First-principles data

When the etch step (*Ge)(*Si)(*SiH)SiH + F2(g) → (*Ge)(*SiH)SiHF + *SiF (F2 breaking the Si-Si back bond; Ge in place of one of the site's Si neighbours) on Si(100)-(2×1), with one H on each dimer atom (1.18 nm² cell) is calculated with RPBE//r2SCAN+rVV10 (remark: not checked against measurements), the ΔE$_{rxn}$ (separated reactants → product) is -6.05 eV.
We ran RPBE//rev-vdW-DF2 on the reaction CH4* → CH3* + H* on Al-terminated γ-TiAl(110) (remark: not checked against measurements) and found that its ΔE$_{r}$ (each adsorbed species calculated separately) is 0.36 eV.
We ran optB88-vdW//rev-vdW-DF2 on the reaction Co(CH3NC(CH3)NCH2)* → Co* + CH3NC(CH3)NCH2* on Co/Si-terminated CoSi(100) precovered with 6.8 SiCl per nm² (1.17 nm² cell) (remark: this method puts whole depositions too far uphill; the layer rearranges into a higher form than its reference, and a lower one may exist; an adsorbed state may be short-lived; the layer has a lower arrangement that the search missed) and found that its ΔE$_{r}$ (each adsorbed species calculated separately) is -0.46 eV.
We ran ωB97M-V//r2SCAN+rVV10 with a CCSD(T) cluster correction on the reaction Si-H* + SiMe3(NMe2) → Si-SiMe3* + HNMe2 (SiMe3(NMe2) = (dimethylamino)trimethylsilane) on H/4H-SiC(0001) (one H on every first-layer Si) (0.98 nm² periodic slab model) (remark: not checked against measurements; on the hexagonally stacked one of this polytype's two terraces) and found that its E(adsorbed products) − E(separated reactants) is 0.36 eV, its E(separated products) − E(separated reactants) is 0.71 eV and its E$_{des}$ of the gaseous product is 0.35 eV.
When Ti(CH$_{3}$CH(CH$_{2}$)CH$_{3}$)F$_{3}$* → TiF$_{3}$* + CH$_{3}$CH(CH$_{2}$)CH$_{3}$* on the Al-terminated Al$_{3}$Ti(110) surface is calculated with rev-vdW-DF2 (remark: this method puts whole depositions too far uphill), the ΔE$_{r}$ (each adsorbed species calculated separately) is 0.58 eV.
We ran r2SCAN+rVV10//rev-vdW-DF2 on the elementary step Mo(NH$_{2}$)I$_{4}$* → Mo(NH)I$_{4}$* + H* on β-Mo$_{2}$N(001) (Mo/N termination) (remark: this method puts whole depositions too far uphill; a pose with a barely broken bond is lower; close to its periodic image, so may depend on the cell's size) and found that its ΔE$_{r}$ (each adsorbed species calculated separately) is 0.27 eV.
We ran optB88-vdW//rev-vdW-DF2 on SiHOH* dissociation into OH* and SiH* on Ru(10-11) (remark: not checked against measurements) and found that its ΔE$_{r}$ (each adsorbed species calculated separately) is -0.10 eV.
When the reaction Mo(CH3C(CH2)(CH3)N)((CH3)3CN)(N(CH3)2)2* → Mo((CH3)3CN)(N(CH3)2)2* + CH3C(CH2)(CH3)N* on Si-terminated tetragonal MoSi2(112) is calculated with RPBE//rev-vdW-DF2 (remark: this method puts whole depositions too far uphill; the surface itself rearranges), the ΔE$_{r}$ (each adsorbed species calculated separately) is -1.53 eV.
When the reaction Si(OH)(OtBu)3 → Si(OtBu)3* + OH* (Si(OH)(OtBu)3 = tris(tert-butoxy)(hydroxy)silane) on clean tungsten (110) surface (1.13 nm² periodic slab model) is calculated with rev-vdW-DF2//r2SCAN+rVV10 (remark: not checked against measurements), the E(adsorbed products) − E(separated reactants) is -2.13 eV.
We ran r2SCAN+rVV10//rev-vdW-DF2 on the reaction SiH3SiH2SiH2* → SiH3SiH2* + SiH2* on Si-terminated IrSi(011) (axes b < a < c) (remark: not checked against measurements; an adsorbate has partly split) and found that its ΔE$_{r}$ (each adsorbed species calculated separately) is -1.41 eV.
We ran r2SCAN+rVV10//rev-vdW-DF2 on the reaction BHF* → BF* + H* on Rh(211) (remark: not checked against measurements; the slab's lower magnetic state isn't used) and found that its ΔE$_{r}$ (each adsorbed species calculated separately) is -1.72 eV.
When the reaction Hf(OiPr)4 → Hf(OiPr)3* + OiPr* (Hf(OiPr)4 = tetraisopropoxohafnium) on bare TiN(100) (1.78 nm² cell) is calculated with rev-vdW-DF2//r2SCAN+rVV10 (remark: not checked against measurements), the reaction energy from the separated reactants to the adsorbed products, with the surface annealed is -2.15 eV.
When the reaction [C4H10O3P]H* + Hf(NMe2)4 → [C4H10O3P]Hf(NMe2)3* + HNMe2 (Hf(NMe2)4 = tetrakis(dimethylamido)hafnium) at a full inhibitor layer of butylphosphonic acid (bound by BuPO3H2 + OH* → PC4H10O3* + H2O; 4.5 per nm²) on hydroxylated monoclinic ZrO2(-111), with 4.5 bridging OH per nm² (1.33 nm² cell) is calculated with optB88-vdW//r2SCAN+rVV10 (remark: not checked against measurements; a product has no bond to the surface, and might desorb; other bonds change too; the reference layer relaxed to a lower form; the separated products may be too high), the E(separated products) − E(separated reactants) is -1.02 eV.
When the decomposition of the OH adsorbate to H and O adatoms on silicon-terminated tetragonal WSi$_{2}$(112) is calculated with optB88-vdW//rev-vdW-DF2 (remark: not checked against measurements; the surface itself rearranges), the ΔE$_{r}$ (each adsorbed species calculated separately) is -0.19 eV.
When the ligand transfer F* + Al(CH3)3 → CH3* + AlF(CH3)2, which hands CH3 to a top Ga atom (originally bonded to 5 F) on fivefold-coordinated site on GaF$_{3}$(01-12) (in-plane supercell area: 2.01 nm2) is calculated with ωB97M-V//r2SCAN+rVV10 (remark: not checked against measurements), the energy of reaction between the separated reactants and the separated products is -0.59 eV, the reaction energy from the separated reactants to the adsorbed products, before desorption is -2.51 eV and the desorption energy of the volatile product is 1.92 eV.
We ran optB88-vdW//rev-vdW-DF2 on the reaction C2H6* → 2 CH3* on Mo(111) (remark: not checked against measurements) and found that its ΔE$_{r}$ (each adsorbed species calculated separately) is -0.32 eV.